Calculations on the reaction C8H17S* + H2 → OctSH + H* at a full inhibitor layer of 1-octanethiol (bound by OctSH → C8H17S* + ½ H2; 5.6 per nm²) on clean TiN (100) facet (lateral cell area: 1.78 nm²) with r²SCAN+rVV10 yield a H–S separation at the saddle point for the bond that forms of 1.46 Å, a transition-state distance of the cleaved H-H bond of 1.25 Å, a shorter of the two scissile sulfur–titanium bond distances at the transition state of 2.66 Å, a longer of the two scissile S–Ti bond lengths in the TS geometry of 2.67 Å, a lower bound on ν_imag of the transition state of 713 1/cm and a ZPE(TS) − ZPE(separated reactants) of 0.07 eV.